First-principles data

ZnAu4Sr2Si3 (space group C222), Sn on the Si site (5-fold site), substitution level 1/9 / DFT-HSE06 / substitution energy E_sub: -0.27 eV
LiSeAsS (space group Cm), Si on the As site, substitution level 1/8 / PET-MAD-S 1.6 (machine-learned potential) (remark: doubtful: the cell's symmetry or starting geometry may have kept it from a lower structure) / substitution energy E_sub: -0.37 eV
AlGa5P5As (space group P3m1), Si on the P site (site 1 of 5), substitution level 1/15 / DFT (LDA) (remark: doubtful: it includes the strain energy of another functional's geometry) / substitution energy E_sub: 1.57 eV
AlGa2As3 (space group C222_1), In on the Ga site (site 1 of 2), substitution level 1/8 / PET-MAD-S 1.6 (machine-learned potential) / substitution energy E_sub: 0.27 eV
Sn2NiRuTa2 (space group I-42d), Os on the Ru site, substitution level 1/4 / PET-OMat-S (machine-learned potential) / substitution energy E_sub: 0.18 eV
Ga6ZrMg (space group P4/mmm), Cd on the Ga site (site 2 of 2), substitution level 1/24 / DFT-r2SCAN / substitution energy E_sub: 0.38 eV
Pt9Ti2Ge (space group P4/mmm), Cu on the Pt site (site 1 of 4), substitution level 1/18 / r²SCAN+rVV10 / substitution energy E_sub: 0.26 eV
Al3InPAs3 (space group P3m1), Se on the P site (next to 3 Al and 1 In), substitution level 1/6 / r²SCAN+rVV10 / substitution energy E_sub: 0.79 eV